formula  symmetry  system  theory  calculated band gap [eV]
monoclinic GeH3BCl5PSi  #11  at 1 GPa  GW (G₀W₀@r2SCAN)  5.09
cubic NbWMn2  #225  -  HISS  0.00